DFT (LDA) predicts that Y₆P₃TeS₂ (space group #12) (remark: doubtful: it includes the strain energy of another functional's geometry) has an energy of mixing from Y2PTe and Y2PS in the R-3m structure of 34.72 meV/atom.